Calculated properties

Compound; Space group; Theory; Remark; Result
Ca7IrN6; Ibam; DFT (r2SCAN); -; formation energy -0.8 eV/atom
BaRhAl4; Pmma; DFT (r2SCAN); -; "reflectance (450 nm) 51 %; reflectance (550 nm) 49 %; reflectance (633 nm) 47 %; reflectance (650 nm) 48 %"
Zr5TaRu6; Immm; DFT (r2SCAN); -; "states at Fermi level with spin-orbit coupling 0.40 per eV per atom; cohesive energy with spin-orbit coupling 6.67 eV/atom"
BaFe2Se3; Pm; r2SCAN+rVV10 shifted to the HSE06 gap; -; "refractive index at long wavelengths 2.76; electronic permittivity 7.60; refractive index at 589 nm 3.58; birefringence at long wavelengths 0.277; birefringence at 589 nm 0.863; onset of direct absorption at 1 per μm 2.00 eV"
BaPdRuO6; P312; DFT (r2SCAN); -; "mean Bader charge (Ba) 1.71 e; mean Bader charge (Pd) 1.56 e; mean Bader charge (Ru) 2.21 e; mean Bader charge (O) -0.91 e"
Tl4WF7; C2/m; r2SCAN+U; -; mean electron effective mass 0.82 m_e
Sr2Bi; I4/mmm; r2SCAN+rVV10; -; resistivity times mean free path along worst axis 457 ×10⁻¹⁶ Ω m²
Mn2FeNi; I-4m2; DFT (r2SCAN); -; "resistivity times mean free path along worst axis 12.7 ×10⁻¹⁶ Ω m²; spin polarisation of current 1 %"
La2TaRh3As4; P-4m2; DFT (r2SCAN); -; computed band gap with spin-orbit coupling 0.00 eV
FrAuBr3; I4/mmm; r2SCAN+rVV10; -; distance to the next valence band 0.77 eV
Ta3NbTe8; R-3m; r2SCAN+rVV10; -; net magnetic moment 0.0 μB/atom
SrCuAgGe2; I-4m2; DFT (r2SCAN); -; "absorption of a small sphere in water (400 to 700 nm) 17 μm²/μm³; absorption of a small sphere in water (700 to 1350 nm) 12 μm²/μm³"
TaNb3Mo8; Immm; DFT (r2SCAN); -; "plasma frequency 6.75 eV; rms Fermi velocity 8.29 ×10⁵ m/s; resistivity times mean free path 9.49 ×10⁻¹⁶ Ω m²; lowest plasma frequency 6.43 eV; highest plasma frequency 6.92 eV; resistivity times mean free path along best axis 9.08 ×10⁻¹⁶ Ω m²"
NbVAl; Imma; DFT (r2SCAN); With all its spins parallel, the crystal lies 11 meV per spin above this order in r2SCAN, which is far less than in the model. So its spins don't follow the model, and none of these values can be relied on; mean spins with what they induce (V) 0.72 μB
Y3ScC2Se2; P3m1; DFT (r2SCAN); -; r2SCAN gap without the coupling 0.12 eV
Sr6Ni5O15; R32; r2SCAN+U; -; bulk modulus 117 GPa
Au3GaAl2; P21/m; DFT (r2SCAN); -; "reflectance (450 nm) 64 %; reflectance (550 nm) 63 %; reflectance (633 nm) 62 %; reflectance (650 nm) 62 %"
MnIrSi; P-62m; DFT (r2SCAN); metallic, and in good metals electrons carry most of the heat; "bulk over shear modulus 2.10; longitudinal sound speed 5.50 km/s; transverse sound speed 2.97 km/s; mean sound speed 3.31 km/s; Debye temperature 409 K; minimum lattice thermal conductivity 1.1 W/(m K)"
In2UBr4Cl2; C2/m; r2SCAN+U; -; "electron mass (at 24° from [101]) 15 m_e; electron mass (along b) 34 m_e"
YSiBO5; P31; DFT (r2SCAN); -; distance to the next valence band 0.50 eV
Mg2CdZn2S5; I-4m2; DFT (r2SCAN); -; "electron density of states mass 0.23 m_e; effective density of conduction states at 300 K 2.8e+18 per cm³; distance to the next conduction band 1.08 eV; hole mass 1.4 m_e; hole density of states mass 4.2 m_e; effective density of valence states at 300 K 2.1e+20 per cm³"
Pd3Pt3Ag2; C2/m; DFT (r2SCAN); -; "elastic constant (C11) 288 GPa; elastic constant (C12) 115 GPa; elastic constant (C13) 168 GPa; elastic constant (C22) 280 GPa; elastic constant (C23) 158 GPa; elastic constant (C33) 230 GPa"
Cr2Pd9Au; P4/mmm; DFT (r2SCAN); metallic, and in good metals electrons carry most of the heat; "bulk over shear modulus 3.28; longitudinal sound speed 4.55 km/s; transverse sound speed 2.12 km/s; mean sound speed 2.38 km/s; Debye temperature 288 K; minimum lattice thermal conductivity 0.80 W/(m K)"
CuInO(PO4); Pnma; DFT (r2SCAN); -; mean spins with what they induce (Cu) 1 μB